Simulation summary

## non-crystalline Ga-Zn oxide of metal composition Ga:Zn = 1:1, Zn atom (neighbours O at 1.90, 1.90, 2.10 and 2.19 Å; nearest metal Zn at 3.05 Å; 4.84 Å from the defect) at an O vacancy holding one H (charge 0; as H on metal; the missing O was bonded to 1 Ga and 3 Zn; nearest metals Zn at 1.8 Å, Zn at 1.9 Å, Ga at 1.9 Å, Ga at 2.9 Å and Zn at 3.0 Å)
LAK on r2SCAN geometries results
remark: a learned potential made the glass; it may ionize in a larger cell; this form is never the stable one in HSE06
N_s↑ − N_s↓ in the atom's PAW sphere: 0.007 electrons
p-electron spin moment of the atom within its PAW sphere: 0.002 electrons
d-orbital spin population in the atom's PAW sphere: 0.001 electrons

## amorphous In-Ga-Zn oxide (In:Ga:Zn = 1:1:2), O atom (neighbours Ga at 1.82 Å (which has 3 O), Zn at 1.96 Å (4 O), In at 2.02 Å (4 O); 2.8 Å from the defect) at an O vacancy with one H 2.2 Å away (charge 0; as H on metal; the missing O was bonded to 2 Ga and 1 Zn; the metals nearest to the vacant site are Ga at 1.9 Å, Zn at 2.5 Å, Ga at 2.7 Å, Zn at 3.1 Å and Zn at 3.2 Å)
LAK on r2SCAN geometries results
remark: a learned potential made the glass; this form is never the stable one in HSE06
N_s↑ − N_s↓ in the atom's PAW sphere: 0.005 electrons
p-electron spin moment of the atom within its PAW sphere: 0.053 electrons

## amorphous InGaZnO4 with a low mass density of 5.53 g cm⁻³, Zn atom (neighbours O at 1.96, 1.97, 2.04 and 2.05 Å; nearest metal In at 3.13 Å; 5.34 Å from the defect) at an O vacancy holding one H (charge 0; as H on metal; the missing O was bonded to 2 In and 1 Ga; nearest metals In at 1.7 Å, In at 2.1 Å, Ga at 2.9 Å, Zn at 3.0 Å and Ga at 3.1 Å)
LAK on r2SCAN geometries results
remark: a learned potential made the glass; it may ionize in a larger cell; this form is never the stable one in HSE06
N_s↑ − N_s↓ in the atom's PAW sphere: 0.003 electrons
p-electron spin moment of the atom within its PAW sphere: 0.003 electrons
d-orbital spin population in the atom's PAW sphere: 0.002 electrons

## amorphous form of Ga2O3, O atom (neighbours Ga at 1.88 Å (which has 4 O), Ga at 1.91 Å (3 O), Ga at 1.95 Å (4 O); 2.7 Å from the defect) at an O vacancy holding one H (charge 0; as H on metal; the missing O was bonded to 3 Ga; nearest metals Ga at 1.9 Å, Ga at 2.1 Å, Ga at 2.1 Å, Ga at 3.1 Å and Ga at 3.6 Å)
DFT-r2SCAN results
remark: a learned potential made the glass; this form is never the stable one in HSE06
N_s↑ − N_s↓ in the atom's PAW sphere: 0.014 electrons
p-electron spin moment of the atom within its PAW sphere: 0.038 electrons

## amorphous In-Zn oxide (In:Zn = 5:1), H atom (neighbours In at 1.86 Å (which has 4 O), In at 2.17 Å (4 O), In at 2.43 Å (4 O); nearest O at 2.88 and 3.04 Å) at an O vacancy holding one H (charge 0; as H on metal; the missing O was bonded to 3 In; nearest metals In at 2.1 Å, In at 2.1 Å, In at 2.2 Å, In at 3.1 Å and Zn at 3.5 Å)
DFT-r2SCAN results
remark: a learned potential made the glass; the structure isn't a minimum in HSE06; it may ionize in a larger cell; this form is never the stable one in HSE06
N_s↑ − N_s↓ in the atom's PAW sphere: 0.010 electrons

## amorphous mixed oxide of indium, gallium and zinc in the atomic proportions 1:1:4, O atom (neighbours Zn at 1.89 Å (which has 3 O), Zn at 1.95 Å (4 O), Zn at 1.99 Å (4 O), Zn at 2.19 Å (4 O); 2.89 Å from the defect) at an O vacancy with one H 2.2 Å away (charge 0; as H on metal; the missing O was bonded to 4 Zn; the metals nearest to the vacant site are Zn at 1.5 Å, Zn at 2.3 Å, Zn at 2.9 Å, Zn at 3.1 Å and Zn at 3.2 Å)
LAK on r2SCAN geometries results
remark: a learned potential made the glass; it may ionize in a larger cell; this form is never the stable one in HSE06
N_s↑ − N_s↓ in the atom's PAW sphere: 0.005 electrons
p-electron spin moment of the atom within its PAW sphere: 0.043 electrons

## non-crystalline In-Zn oxide of metal composition In:Zn = 2:1, O atom (neighbours Zn at 1.92 Å (which has 3 O), In at 2.14 Å (6 O), In at 2.16 Å (4 O), Zn at 2.16 Å (4 O); 2.55 Å from the defect) at an O vacancy with one H 2.6 Å away (charge 0; as H on metal; the missing O was bonded to 3 In and 1 Zn; the metals nearest to the vacant site are In at 1.8 Å, Zn at 1.9 Å, In at 2.2 Å, In at 2.7 Å and In at 3.4 Å)
DFT-r2SCAN results
remark: a learned potential made the glass; the structure isn't a minimum in HSE06; it may ionize in a larger cell; this form is never the stable one in HSE06
N_s↑ − N_s↓ in the atom's PAW sphere: 0.004 electrons
p-electron spin moment of the atom within its PAW sphere: 0.046 electrons

## non-crystalline Ga-Zn oxide of metal composition Ga:Zn = 2:1, Ga atom (neighbours O at 1.92, 1.92, 1.94 and 2.04 Å; H at 1.67 Å; nearest metal Ga at 2.72 Å; 1.67 Å from the defect) at an O vacancy holding one H (charge 0; as H on metal; the missing O was bonded to 2 Ga and 2 Zn; nearest metals Ga at 1.8 Å, Ga at 2.0 Å, Zn at 2.1 Å, Zn at 2.7 Å and Zn at 2.8 Å)
HSE06 on r2SCAN geometries results
remark: a learned potential made the glass; this form is never the stable one in HSE06
N_s↑ − N_s↓ in the atom's PAW sphere: -0.004 electrons
p-electron spin moment of the atom within its PAW sphere: 0.008 electrons
d-orbital spin population in the atom's PAW sphere: 0.012 electrons

## non-crystalline In-Zn oxide of metal composition In:Zn = 1:5, In atom (neighbours O at 2.13, 2.14, 2.15 and 2.20 Å; nearest metal Zn at 2.98 Å; 2.73 Å from the defect) with the most spin in its sphere at an O vacancy holding one H (charge 0; as H on metal; the missing O was bonded to 1 In and 3 Zn; nearest metals Zn at 1.9 Å, Zn at 2.2 Å, Zn at 2.2 Å, In at 2.7 Å and Zn at 3.1 Å)
HSE06 on r2SCAN geometries results
remark: a learned potential made the glass; it may ionize in a larger cell; this form is never the stable one in HSE06
N_s↑ − N_s↓ in the atom's PAW sphere: 0.094 electrons
p-electron spin moment of the atom within its PAW sphere: 0.061 electrons
d-orbital spin population in the atom's PAW sphere: 0.010 electrons

## amorphous mixed oxide of indium, gallium and zinc in the atomic proportions 3:1:1, H atom (neighbours In at 1.83 Å (which has 5 O), In at 1.97 Å (4 O); nearest O at 2.79 and 2.79 Å) at an O vacancy holding one H (charge 0; as H on metal; the missing O was bonded to 3 In; nearest metals In at 2.0 Å, In at 2.1 Å, In at 2.1 Å, Ga at 3.5 Å and In at 3.8 Å)
DFT-r2SCAN results
remark: a learned potential made the glass; it may ionize in a larger cell; this form is never the stable one in HSE06
N_s↑ − N_s↓ in the atom's PAW sphere: 0.024 electrons

## non-crystalline Ga-Zn oxide of metal composition Ga:Zn = 1:2, O atom (neighbours Ga at 1.93 Å (which has 3 O), Zn at 2.02 Å (4 O), Zn at 2.02 Å (4 O), Zn at 2.04 Å (4 O); 2.87 Å from the defect) at an O vacancy holding one H (charge 0; as H on metal; the missing O was bonded to 2 Ga and 1 Zn; nearest metals Zn at 1.7 Å, Ga at 2.1 Å, Ga at 2.1 Å, Ga at 3.4 Å and Zn at 3.4 Å)
HSE06 on r2SCAN geometries results
remark: a learned potential made the glass; it may ionize in a larger cell; this form is never the stable one in HSE06
N_s↑ − N_s↓ in the atom's PAW sphere: 0.010 electrons
p-electron spin moment of the atom within its PAW sphere: 0.057 electrons

## non-crystalline Ga-Zn oxide of metal composition Ga:Zn = 5:1, Ga atom (neighbours O at 1.82, 1.83, 1.88 and 1.96 Å; nearest metal Zn at 2.86 Å; 4.6 Å from the defect) at an O vacancy (charge +1; the missing O was bonded to 3 Ga; nearest metals Ga at 1.5 Å, Ga at 1.7 Å, Ga at 3.0 Å, Ga at 3.2 Å and Ga at 3.6 Å)
LAK on r2SCAN geometries results
remark: a learned potential made the glass; this form is never the stable one in HSE06
N_s↑ − N_s↓ in the atom's PAW sphere: 0.002 electrons
p-electron spin moment of the atom within its PAW sphere: 0.004 electrons
d-orbital spin population in the atom's PAW sphere: 0.002 electrons

## amorphous In-Ga-Zn oxide (In:Ga:Zn = 1:3:6), Zn atom (neighbours O at 1.89, 1.95, 1.97 and 2.00 Å; nearest metal Ga at 3.10 Å; 3.9 Å from the defect) at an O vacancy holding one H (charge 0; as H on metal; the missing O was bonded to 4 Zn; nearest metals Zn at 1.8 Å, Zn at 2.2 Å, Zn at 2.8 Å, Zn at 2.9 Å and In at 3.4 Å)
DFT-r2SCAN results
remark: a learned potential made the glass; it may ionize in a larger cell; this form is never the stable one in HSE06
N_s↑ − N_s↓ in the atom's PAW sphere: 0.004 electrons
p-electron spin moment of the atom within its PAW sphere: 0.003 electrons
d-orbital spin population in the atom's PAW sphere: 0.001 electrons

## amorphous mixed oxide of indium, gallium and zinc in the atomic proportions 2:3:1, O atom (neighbours In at 2.06 Å (which has 4 O), In at 2.18 Å (5 O), In at 2.20 Å (6 O); 3.26 Å from the defect) at an O vacancy holding one H (charge 0; as H on metal; the missing O was bonded to 2 In and 2 Ga; nearest metals Ga at 2.0 Å, Ga at 2.0 Å, In at 2.5 Å, In at 2.5 Å and In at 3.5 Å)
DFT-r2SCAN results
remark: a learned potential made the glass; this form is never the stable one in HSE06
N_s↑ − N_s↓ in the atom's PAW sphere: 0.005 electrons
p-electron spin moment of the atom within its PAW sphere: 0.047 electrons

## amorphous mixed oxide of indium, gallium and zinc in the atomic proportions 4:2:3, Zn atom (neighbours O at 1.88, 2.12 and 2.12 Å; H at 1.57 Å; nearest metal In at 2.83 Å; 1.57 Å from the defect) at an O vacancy holding one H (charge 0; as H on metal; the missing O was bonded to 3 In and 1 Zn; nearest metals In at 1.9 Å, In at 2.4 Å, Zn at 2.5 Å, In at 2.6 Å and Zn at 3.6 Å)
HSE06 on r2SCAN geometries results
remark: a learned potential made the glass; it may ionize in a larger cell; this form is never the stable one in HSE06
N_s↑ − N_s↓ in the atom's PAW sphere: 0.011 electrons
p-electron spin moment of the atom within its PAW sphere: 0.008 electrons
d-orbital spin population in the atom's PAW sphere: 0.006 electrons

## non-crystalline In-Ga oxide of metal composition In:Ga = 1:2, In atom (neighbours O at 2.19, 2.21, 2.22, 2.24, 2.26 and 2.45 Å; nearest metal Ga at 3.10 Å; 7.64 Å from the defect) at an O vacancy holding one H (charge 0; as H on metal; the missing O was bonded to 4 In; nearest metals In at 2.0 Å, In at 2.3 Å, In at 2.4 Å, Ga at 3.4 Å and Ga at 3.6 Å)
LAK on r2SCAN geometries results
remark: a learned potential made the glass; it may ionize in a larger cell; this form is never the stable one in HSE06
N_s↑ − N_s↓ in the atom's PAW sphere: 0.008 electrons
p-electron spin moment of the atom within its PAW sphere: 0.001 electrons
d-orbital spin population in the atom's PAW sphere: 0.000 electrons

## amorphous mixed oxide of indium, gallium and zinc in the atomic proportions 2:1:3, Zn atom (neighbours O at 1.92, 1.96 and 2.08 Å; nearest metal Zn at 2.64 Å; 1.59 Å from the defect) with the most spin in its sphere at an O vacancy with one H 3.5 Å away (charge 0; as H on metal; the missing O was bonded to 1 Ga and 3 Zn; the metals nearest to the vacant site are Zn at 1.6 Å, Zn at 2.0 Å, Zn at 2.0 Å, Zn at 2.2 Å and Zn at 3.2 Å)
LAK on r2SCAN geometries results
remark: a learned potential made the glass; this form is never the stable one in HSE06
N_s↑ − N_s↓ in the atom's PAW sphere: 0.074 electrons
p-electron spin moment of the atom within its PAW sphere: 0.068 electrons
d-orbital spin population in the atom's PAW sphere: -0.008 electrons

## non-crystalline In-Ga oxide of metal composition In:Ga = 2:1, H atom (neighbours Ga at 1.59 Å (which has 3 O), In at 2.16 Å (5 O); nearest O at 2.31 and 2.36 Å) at an O vacancy with one H 2.7 Å away (charge 0; as H on metal; the missing O was bonded to 2 In and 2 Ga; the metals nearest to the vacant site are In at 1.9 Å, Ga at 2.1 Å, In at 2.2 Å, Ga at 2.5 Å and Ga at 3.6 Å)
DFT-r2SCAN results
remark: a learned potential made the glass; this form is never the stable one in HSE06
N_s↑ − N_s↓ in the atom's PAW sphere: 0.022 electrons

## non-crystalline Ga-Zn oxide of metal composition Ga:Zn = 1:5, Zn atom (neighbours O at 1.92, 1.95, 1.95 and 2.05 Å; nearest metal Ga at 3.06 Å; 5.05 Å from the defect) at an O vacancy holding one H (charge 0; as H on metal; the missing O was bonded to 4 Zn; nearest metals Zn at 2.0 Å, Zn at 2.0 Å, Zn at 2.1 Å, Zn at 2.3 Å and Zn at 3.5 Å)
DFT-r2SCAN results
remark: a learned potential made the glass; it may ionize in a larger cell; this form is never the stable one in HSE06
N_s↑ − N_s↓ in the atom's PAW sphere: 0.003 electrons
p-electron spin moment of the atom within its PAW sphere: 0.002 electrons
d-orbital spin population in the atom's PAW sphere: 0.002 electrons

## amorphous mixed oxide of indium, gallium and zinc in the atomic proportions 1:2:1, In atom (neighbours O at 2.05, 2.18, 2.20, 2.21, 2.21 and 2.49 Å; nearest metal Ga at 3.11 Å; 4.61 Å from the defect) at an O vacancy (charge +1; the missing O was bonded to 3 Ga; nearest metals Ga at 1.8 Å, Ga at 1.9 Å, Ga at 2.2 Å, Zn at 2.8 Å and Ga at 3.5 Å)
DFT-r2SCAN results
remark: a learned potential made the glass; this form is never the stable one in HSE06
N_s↑ − N_s↓ in the atom's PAW sphere: 0.002 electrons
p-electron spin moment of the atom within its PAW sphere: 0.000 electrons
d-orbital spin population in the atom's PAW sphere: 0.001 electrons

## non-crystalline In-Ga oxide of metal composition In:Ga = 3:1, O atom (neighbours Ga at 1.87 Å (which has 5 O), In at 2.23 Å (6 O), In at 2.27 Å (6 O), In at 2.53 Å (4 O); 2.65 Å from the defect) at an O vacancy holding one H (charge 0; as H on metal; the missing O was bonded to 2 In and 1 Ga; nearest metals In at 2.0 Å, Ga at 2.2 Å, Ga at 2.9 Å, In at 3.3 Å and In at 3.6 Å)
DFT-r2SCAN results
remark: a learned potential made the glass; it may ionize in a larger cell; this form is never the stable one in HSE06
N_s↑ − N_s↓ in the atom's PAW sphere: 0.009 electrons
p-electron spin moment of the atom within its PAW sphere: 0.040 electrons

## non-crystalline In-Ga oxide of metal composition In:Ga = 1:1, H atom (neighbours Ga at 1.60 Å (which has 3 O); nearest O at 2.67 and 2.68 Å) at an O vacancy holding one H (charge 0; as H on metal; the missing O was bonded to 1 In and 2 Ga; nearest metals Ga at 2.0 Å, Ga at 2.3 Å, In at 2.4 Å, In at 2.7 Å and In at 3.5 Å)
DFT-r2SCAN results
remark: a learned potential made the glass; this form is never the stable one in HSE06
N_s↑ − N_s↓ in the atom's PAW sphere: 0.014 electrons

## amorphous mixed oxide of indium, gallium and zinc in the atomic proportions 2:1:2, H atom (neighbours Ga at 1.68 Å (which has 4 O), Ga at 1.89 Å (4 O); nearest O at 2.56 and 2.60 Å) at an O vacancy holding one H (charge 0; as H on metal; the missing O was bonded to 2 In and 1 Ga; nearest metals Ga at 1.6 Å, In at 1.7 Å, Ga at 3.3 Å, In at 3.4 Å and Zn at 3.5 Å)
DFT-r2SCAN results
remark: a learned potential made the glass; it may ionize in a larger cell; this form is never the stable one in HSE06
N_s↑ − N_s↓ in the atom's PAW sphere: 0.024 electrons

## non-crystalline In-Ga oxide of metal composition In:Ga = 1:5, In atom (neighbours O at 2.01, 2.05, 2.12, 2.14 and 2.35 Å; nearest metal Ga at 2.99 Å; 5.05 Å from the defect) at an O vacancy with one H 3.1 Å away (charge 0; as a hydroxyl; the missing O was bonded to 1 In and 2 Ga; the metals nearest to the vacant site are Ga at 1.5 Å, Ga at 1.5 Å, Ga at 3.0 Å, In at 3.0 Å and In at 3.4 Å)
DFT-r2SCAN results
remark: a learned potential made the glass; this form is never the stable one in HSE06
N_s↑ − N_s↓ in the atom's PAW sphere: 0.009 electrons
p-electron spin moment of the atom within its PAW sphere: 0.000 electrons
d-orbital spin population in the atom's PAW sphere: 0.002 electrons